Q: What does r²SCAN give for diffusion of F along the Rh(111)–α-Al2O3(0001) coincidence boundary, Al2O3 being Al-terminated (3:1 heterointerface supercell, azimuthal angle 30°, misfit strain of -2.2% and -2.2% accommodated in Al2O3) (remark: this method missed its lab check; an idealized interface; some host atoms leave their sites in the lowest form; the cell's two interfaces act on each other across the thin layer)?
A: The energy of the interstitial F above the most stable state of F there is 1.78 eV.